Calculated properties

compound, space group, system, method, result
ilmenite-type CaSnO3, -, "P substitutional on O (PO), 1 of 24 replaced", r2SCAN, calculated ε(lowest unoccupied) − ε(highest occupied) 1.156 eV
monoclinic Zr4Zn2In5, P2/m, -, PET-OMat-S (machine-learned potential), formation energy from the elements -0.3 eV/atom